First-principles data

Compound	Space group	System	Method	Remark	Surface formation energy [J/m2]
Ag-Cu-Sn compound AgCuSn	No. 139	(1 0 0) facet, 6.2 Å thin film	DFT (r2SCAN)	doubtful: it includes the strain energy of another functional's geometry	0.83